Pb₄Cd₂TeSSe₄ (space group No. 5) | r2SCAN meta-GGA | hole mass (harmonic mean over directions) 0.277 m_e | energy of mixing from Pb2CdSSe2 and Pb2CdTeSe2 in the Imm2 structure 0.084 meV/atom
Mo₄SSe₂Te₅ (space group No. 8) | r2SCANh+SOC | calculated widest gap near the Fermi level 1.152 eV | calculated gap between filled and empty levels 1.152 eV
Ti₃Pt₂Si₃ (space group No. 63) | r2SCAN meta-GGA | lattice constant a 3.811 Å | lattice constant b 10.07 Å | lattice constant c 12.53 Å
CeC₂, slab cut parallel to the (110) plane, about 10 Å thick | r2SCAN meta-GGA | density of states within about 0.2 eV of the Fermi level 1.675 states/eV per atom
CoB (space group No. 141), Ni-on-Co substitution, 1 in 16 | GGA-PBEsol | substitution energy 0.02 eV
Cs₂CaICl₃ (space group No. 71) | PET-MAD-S 1.6 (machine-learned potential) | highest zone-centre vibration of the computed cell 262.0 cm⁻¹
MnCu₃Te₄ (space group No. 215), neutral Cu-on-Mn antisite, 32-atom cell, from the pure elements | r2SCAN meta-GGA | formation energy 1.26 eV
Ag₅Al₃ (space group No. 12), (100) surface, 9.2 Å film | r2SCAN+SOC | work function 4.27 eV
SrGaAlSe₄ (space group No. 125), (100) surface, 11.5 Å film | r2SCAN meta-GGA | ionization potential 6.29 eV
MgAgCl₃ (space group No. 148) | DFT-LDA | electron effective mass 0.32 m_e
Ca₄N₂BrI (space group No. 166) | r2SCAN+rVV10+SOC | electron effective mass 0.58 m_e
Mg₃Ru₂Ga₃ (space group No. 189) | HISS | density of states within about 0.4 eV of the Fermi level 0.348 states/eV per atom